{"formula": "Si–Si bond cleavage by aqueous HF₂⁻ at the (111)-like SiF-Si corner site of the H-terminated Si10 cage cluster", "case": "3 additional explicit H₂O, etchant at 1 mol L⁻¹, associative reaction path", "xc": "r2SCAN-D4/SMD//B3LYP-D4", "remark": "this method missed its lab check; the change with temperature is unreliable", "log₁₀(k_TST/s⁻¹) per bond (80 °C, [etchant] = 1 M)": -0.5}
{"formula": "Zn–O bond scission in Zn(OH)(H₂O)₂–OZn(OH)(H₂O)₂ by the H₂PO₄⁻ ion in water (cluster model of In-, Ga-, Zn- or Sn-based oxides like IGZO or ITO)", "case": "with 3 extra explicit water molecules and 1 M etchant, route where the new group first attaches to the metal", "xc": "LC-ωPBE-D3(BJ)/SMD//B3LYP-D4", "remark": "this method missed its lab check; the change with temperature is unreliable; the metal has fewer neighbors than in many solids, so may react far more easily than its film; the metal may hold too few waters; ωB97M-V's barriers on metals are below measured ones; forms with a further bridge, which can be much lower, were left out", "log₁₀(k_TST/s⁻¹) per bond (80 °C, [etchant] = 1 M)": 9.1, "log₁₀(k_TST/s⁻¹) per bond (160 °C, [etchant] = 1 M)": 9.8}
{"formula": "rupture of the silicon–oxygen bond of the low-k organosilicate model compound Si(CH₃)(OH)₂-OH by the HF₂⁻ anion in an aqueous medium", "case": "3 additional explicit H₂O, etchant at 1 mol L⁻¹, associative reaction path", "xc": "ωB97M-V/C-PCM//B3LYP-D4", "remark": "this method missed its lab check; the change with temperature is unreliable", "log₁₀(k_TST/s⁻¹) per bond (80 °C, [etchant] = 1 M)": 1.3}
{"formula": "aqueous cleavage of the Ge-F bond of [GeF5-F]²⁻ by water", "case": "3 further explicit waters, in pure water, dissociative path", "xc": "LC-ωPBE-D3(BJ)/SMD//B3LYP-D4", "remark": "this method missed its lab check; the change with temperature is unreliable; continuum solvation is poor at so high a charge", "log10 k (Eyring, per bond, k in s⁻¹, 80 °C, pure water)": -2.5, "log10 k (Eyring, per bond, k in s⁻¹, 160 °C, pure water)": -1.0}
{"formula": "the aqueous cleavage of the Si-N bond of Si(OH)3-NHSiH3 (a cluster model of silicon nitride) by OH⁻ with N(CH3)4⁺", "case": "3 further explicit waters, etchant at 1 mol/L, its parts already together, associative path", "xc": "ωB97M-V/C-PCM//B3LYP-D4", "remark": "this method missed its lab check; the change with temperature is unreliable; ωB97M-V's Si-N barriers are far below those from measured etch rates", "log10 of the reaction rate per bond in 1/s from the Eyring equation at 80 °C with the preassociated etchant complex at 1 M": 2.7}
{"formula": "aqueous cleavage of the Si-Si bond of Si(SiH3)(PH2)(OH)-SiH3 (a cluster model of silicon with phosphorus) by OH⁻", "case": "3 additional explicit H₂O, etchant at 1 mol L⁻¹, associative reaction path", "xc": "ωB97M-V/C-PCM//B3LYP-D4", "remark": "this method missed its lab check; the change with temperature is unreliable", "log₁₀(k_TST/s⁻¹) per bond (80 °C, [etchant] = 1 M)": 4.4}
{"formula": "H₃O⁺-mediated acid hydrolysis of SiCl₃-Cl at the silicon–chlorine bond in aqueous media", "case": "3 additional explicit H₂O, etchant at 1 mol L⁻¹, associative reaction path", "xc": "PBE0-D3(BJ)/SMD//B3LYP-D4", "remark": "this method missed its lab check; the change with temperature is unreliable; probably too high, as the hydronium must stay beside the bond", "log₁₀(k_TST/s⁻¹) per bond (80 °C, [etchant] = 1 M)": -1.1, "log₁₀(k_TST/s⁻¹) per bond (160 °C, [etchant] = 1 M)": -0.4}
{"formula": "Ge–O bond cleavage in Ge(OH)₂F-OSiH₃ (a cluster model of SiGe oxide) by aqueous HF₂⁻", "case": "3 additional explicit H₂O, etchant at 1 mol L⁻¹, associative reaction path", "xc": "LC-ωPBE-D3(BJ)/SMD//B3LYP-D4", "remark": "this method missed its lab check; the change with temperature is unreliable", "log₁₀(k_TST/s⁻¹) per bond (80 °C, [etchant] = 1 M)": 7.2}
{"formula": "cleavage of the Zn–O bond of the Zn(OH)(H₂O)₂–OIn(OH)₂(H₂O) cluster by HF in aqueous solution (model of In, Ga, Zn or Sn oxide, e.g. IGZO or ITO)", "case": "with 3 extra explicit water molecules and 1 M etchant, route where the new group first attaches to the metal", "xc": "PBE0-D3(BJ)/SMD//B3LYP-D4", "remark": "this method missed its lab check; the change with temperature is unreliable; the metal has fewer neighbors than in many solids, so may react far more easily than its film; the metal may hold too few waters; ωB97M-V's barriers on metals are below measured ones; forms with a further bridge, which can be much lower, were left out", "log₁₀(k_TST/s⁻¹) per bond (80 °C, [etchant] = 1 M)": 8.2}
{"formula": "aqueous cleavage of the Si-N bond of SiCl(OH)2-NHSiH3 (a cluster model of nitride with leftover Cl) by HF with H3O⁺", "case": "3 extra explicit H2O, [preassociated etchant] = 1 M, associative mechanism", "xc": "PBE0-D3(BJ)/SMD//B3LYP-D4", "remark": "this method missed its lab check; the change with temperature is unreliable; ωB97M-V's Si-N barriers are far below those from measured etch rates", "log10 of the reaction rate per bond in 1/s from the Eyring equation at 80 °C with the preassociated etchant complex at 1 M": 3.9}
{"formula": "Zr–O scission reaction between HF and a water-solvated zirconium silicate cluster (Zr(OH)₃-OSi(OH)₃)", "case": "with 3 extra explicit water molecules and 1 M etchant, route where the new group first attaches to the metal", "xc": "ωB97M-V/C-PCM//B3LYP-D4", "remark": "this method missed its lab check; the change with temperature is unreliable; the metal has fewer neighbors than in many solids, so may react far more easily than its film; the metal may hold too few waters; ωB97M-V's barriers on metals are below measured ones; forms with a further bridge, which can be much lower, were left out", "log₁₀(k_TST/s⁻¹) per bond (80 °C, [etchant] = 1 M)": 1.6}
{"formula": "aqueous Si-N scission with HF as the etching species (Si(CH₂SiH₃)(OH)₂-NHSiH₃ cluster for SiCN)", "case": "3 additional explicit H₂O, etchant at 1 mol L⁻¹, associative reaction path", "xc": "PBE0-D3(BJ)/SMD//B3LYP-D4", "remark": "this method missed its lab check; the change with temperature is unreliable; ωB97M-V's Si-N barriers are far below those from measured etch rates", "log₁₀(k_TST/s⁻¹) per bond (80 °C, [etchant] = 1 M)": 3.1}